PBEsol gives Ag substituting for Cu at the (101)[010] symmetric tilt grain boundary in θ-CuAl2 (one solute atom per 0.92 nm²) (remark: not checked against measurements; a lower structure of the clean boundary exists) an E_seg,min (from a substitutional site in bulk CuAl2, negative if bound) of -0.18 eV.
r2SCAN ΔSCF on r2SCAN+rVV10 geometries predicts that a surface Ti atom (bonded to 8 Si, and to Cl of the adsorbate; 0.1 Å above the adsorbate-free surface's top heavy atom; one of 2 alike) beside intact adsorbed TaCl5 on clean (001) face of TiSi2 in the C54 structure (surface coverage 0.64 nm⁻²) (remark: its lab check passed, but had no case like this; the thin slab distorts; the surface is metastable, as it has a lower form; its calibration, in a metal, may not carry over; at best metastable, as a reacted form is lower) has a Ti 2p3/2 core-level binding energy (CLBE, Fermi-level reference, aligned to one measured peak) of 454.08 eV.
r2SCAN+rVV10//rev-vdW-DF2 predicts that the dissociation of adsorbed SiH3SiH into adsorbed SiH3 and SiH on the Si-terminated NbSi2(10-12) surface (remark: not checked against measurements) has a ΔE_rxn (species adsorbed separately) of -0.35 eV.
r²SCAN predicts that the [1-10](331) symmetrical tilt boundary in rutile-type SnO2 (remark: not checked against measurements) has an ideal brittle fracture energy of the perfect lattice on the GB planes of 3.75 J m-2.
r²SCAN gives an O atom (neighbours Ga at 1.87 Å (which has 4 O), Ga at 1.87 Å (4 O), In at 2.11 Å (5 O); 2.53 Å from the defect) at an O vacancy holding one H (charge +1; as H on metal; the missing O was bonded to 3 In and 1 Ga; nearest metals In at 2.1 Å, In at 2.2 Å, Ga at 2.3 Å, In at 2.3 Å and Ga at 3.3 Å) in amorphous InGaZnO4 (remark: not checked against measurements; a learned potential made the glass; without the cell's charged background, about 0.2 eV higher per unit of positive charge; with the core hole its sign may differ) an initial-state O 1s core-level binding energy shift relative to the O average in the defect-free film of 0.85 eV and an initial-state contribution to the O 1s binding energy shift, referenced to the same atom with no defect present of 0.41 eV.
HSE06 gives cation-codoped polar orthorhombic Hf0.5Zr0.5O2 containing Sc (3.12% of cation sites) and Ta (3.12% of cation sites) (no applied stress, one SQS realization with cell contents Hf15Zr15ScTaO64) a mean static dielectric constant at fixed strain of 22.9, a clamped static relative permittivity along a (long axis) of 19.9, an ε22^S (static) of 24.8 and a low-frequency dielectric constant along [001], the polar axis, at constant strain of 24.0.
r2SCAN+rVV10//rev-vdW-DF2 predicts that the elementary step CH2CHC(O)CHCHC* + O* → CH2CHC(O)CHCC* + OH* on Rh(211) (remark: the same calculation in rev-vdW-DF2 missed its lab check; the slab's lower magnetic state isn't used) has an Ea relative to separately adsorbed reactants of 1.27 eV.
RPBE//rev-vdW-DF2 predicts that the reaction Mo((CH3)3CN)2(N(CH3)2)2* → Mo(CH3C(CH2)(CH3)N)((CH3)3CN)(N(CH3)2)2* + H* on Mo(110) precovered with 4.6 NH per nm² (1.75 nm² cell) (remark: the reactant is unbound in this method, so this means little) has an activation energy from the adsorbed reactant of 0.90 eV.
PBE0-D3(BJ) predicts that the gas-phase reaction [BCl2(OMe)]2 → 2 BCl2(OMe) (remark: not checked against measurements) has a dissociation enthalpy ΔH at 298 K of 36.1 kJ/mol and a ΔrS(298 K, 1 bar) of 213 J/(mol K).
ωB97X-D3(BJ) predicts that gaseous WH2⁺ (sextet, rearranged, cation of: tungsten dihydride) has a harmonic wave number ν̃ of vibration 1 of 3 in order of increasing energy of 1001 cm⁻¹, a harmonic wave number ν̃ of vibration 2 of 3 in order of increasing energy of 1420 cm⁻¹ and a harmonic wave number ν̃ of vibration 3 of 3 in order of increasing energy of 3617 cm⁻¹.
r2SCAN+rVV10 predicts that the reaction SiHCl3(g) → SiHCl2* + Cl* (dissociative adsorption; the two halves go to the two atoms of one dimer) at whichever two nearby dimer atoms give the lowest path (bare Ge and bare Ge) on clean Ge(001)-(2×1) under −1.5% biaxial strain (2.48 nm² supercell) (remark: not checked against measurements) has an E_ads before reaction (negative = bound) of -0.40 eV and an energy of reaction, from isolated reactants to product of -1.61 eV.
optB88-vdW//ωB97M-V gives the gas-phase reaction BHBr2 → BBr + HBr (remark: the same calculation in ωB97M-V missed its lab check on main-group barriers; the saddle lies below the separated products) an enthalpy of activation at 298 K for a single step of 299.2 kJ/mol.